At the transition-state theory on rev-vdW-DF2//r²SCAN+rVV10 level, the reaction [C2H3O2]* + Hf(NMe2)4 → NMe2* + [C2H3O2]Hf(NMe2)3 (Hf(NMe2)4 = tetrakis(dimethylamido)hafnium) at a full inhibitor layer of acetic acid (bound by AcOH + NH2* → C2H3O2* + NH3; 4.3 per nm²), less one molecule per cell, on amorphous Si3N4 with 4.3 NH2 and 4.3 NH per nm² (1.16 nm² cell, gas at 10 Pa) (remark: not checked against measurements; from a constrained structure, not a true saddle; its edge-sharing tetrahedra may be unusually reactive; one patch of a glass that a learned potential made; the separated products may be too high; the slab has a lower form; with estimated vibrations) shows a log10 of the net rate per site in s⁻¹ at 150 °C, ignoring competing reactions of -11.7, a log10 of the net rate per site in s⁻¹ at 250 °C, ignoring competing reactions of -10.4 and a log10 of the net rate per site in s⁻¹ at 350 °C, ignoring competing reactions of -9.5. At the G₀W₀@r²SCAN + r²SCAN relaxation energies level, substitutional bromine in diamond cubic silicon (remark: not converged with the cell's size; not checked against measurements) shows a trap level Et − Ev (0/+) of 0.99 eV. According to r²SCAN, an O atom (bonded to 2 In and 1 Ga; to 2 In, 1 Ga and 1 Zn without the defect; 2.97 Å from the defect) at an O vacancy (charge +2; the missing O was bonded to 2 Ga and 1 Zn; nearest metals Zn at 2.1 Å, Ga at 2.3 Å, Ga at 2.8 Å, Zn at 3.1 Å and In at 3.1 Å) in amorphous mixed oxide of indium, gallium and zinc in the atomic proportions 2:1:2 (remark: such values missed their lab check; a learned potential made the glass) has a NQCC C_Q for ¹⁷O of -3.94 MHz and an EFG asymmetry parameter η of 0.72. According to PBEsol (partly with r²SCAN force constants) + T-matrix and Boltzmann transport, a rhenium substitutional on gallium in zinc-blende gallium arsenide [F-43m, No. 216] (neutral, defect concentration 1 × 10²⁰ cm⁻³) (remark: the same calculation in r2SCAN missed its lab check; from a small supercell, whose images affect the defect strongly) has a mean phonon-defect scattering rate τ⁻¹ at 0.5 THz from the mass perturbation VM alone of 0.042 ns⁻¹, a mean phonon-defect scattering rate τ⁻¹ at 1 THz from the mass perturbation VM alone of 1.3 ns⁻¹, a mean phonon-defect scattering rate τ⁻¹ at 1.5 THz from the mass perturbation VM alone of 40 ns⁻¹, a mean phonon-defect scattering rate τ⁻¹ at 2 THz from the mass perturbation VM alone of 39 ns⁻¹, a mean phonon-defect scattering rate τ⁻¹ at 3 THz from the mass perturbation VM alone of 21 ns⁻¹ and a mean phonon-defect scattering rate τ⁻¹ at 4 THz from the mass perturbation VM alone of 13 ns⁻¹.